First-principles data

crystal; space group; case; theory; remark; result
monoclinic KRbAuBr3I; Pm, no. 6; -; HSE06; -; "D(E) averaged from about 0.2 eV below to about 0.2 eV above EF 0.366 states/eV per atom; Hill shear modulus 5.15 GPa; Young's modulus (Voigt–Reuss–Hill average) 13.18 GPa; VRH Poisson's ratio 0.279; vL (polycrystal) 2.008 km s⁻¹; transverse sound velocity vt of the polycrystalline aggregate 1.111 km s⁻¹"
tetragonal GeSi7; P-4m2, no. 115; under biaxial strain of +1.5% in the (001) plane; LDA; -; calculated smallest direct gap 0.302 eV
tetragonal In2MnSnS4; I-42m, no. 121; -; LDA; -; largest local magnetic moment (spin contribution) 4.579 Bohr magnetons
Rh2Ga2Ge; P-3m1; -; vdW-DF3-opt2; -; ΔHf -0.45 eV/atom
GaAl2PSb2; P3m1; -; r2SCAN; -; ΔHf -0.27 eV/atom
tetragonal NiSi2; I4/mcm, no. 140; lattice parameters set to NiAl2 values; HISS; -; calculated VBM–CBM gap 0.00 eV
orthorhombic TaWMo; Amm2, no. 38; -; HSE12; -; D(E) averaged from about 0.2 eV below to about 0.2 eV above EF 0.369 states/eV per atom
MgTlP; P4/nmm; -; PBEsol; -; ΔHf -0.28 eV/atom
orthorhombic Rb4AlGa3Si2Ge2; Imm2, no. 44; -; r2SCAN; -; V/N 29.9 Å³ per atom
LuScSe2O6F2; Pm; -; HSE06+BSE; doubtful; "binding energy Eb of the lowest-energy direct exciton 1.208 eV; lowest bright exciton energy 4.242 eV; n_BSE(589 nm) 1.890"
CoRuAu2; I-4m2; -; LDA; -; magnetic moment 0.68 Bohr magnetons per atom
tetragonal HfVSn; I4/mmm, no. 139; -; PBEsol; -; D(E) averaged from about 0.4 eV below to about 0.4 eV above EF 0.674 states/eV per atom
orthorhombic MgInAlO4; Imma, no. 74; -; r2SCAN; -; harmonic mean of the directional hole effective masses 1.441 m_e
cubic HgAl2; Fm-3m, no. 225; -; OFR2; -; calculated VBM–CBM gap 0.00 eV
tetragonal Ni8Ga; I4/mmm, no. 139; -; SevenNet-l3i5 (machine-learned potential); -; bulk modulus 188 GPa
orthorhombic In2Ga2P3As; Fmm2, no. 42; -; HSE06; -; V/N 23.6 Å³ per atom